With PBE+U, we obtain for SrNi3Cr4O12 (space group Im-3) a volume of 10.2 Å³ per atom. Calculations on Ag3Cu3Sn2 (space group Pmm2) with PET-OMAD-S (machine-learned potential) yield a volume of 16.1 Å³ per atom. With MACE-MPA-0 (machine-learned potential), we obtain for Ti2NbVN4 (space group R3m) (-1.5% biaxial strain in the (10-10) plane) a volume of 9.5 Å³ per atom. Calculations on CsCl-type RuSi (space group Pm-3m) with SCAN yield a volume of 12.1 Å³ per atom.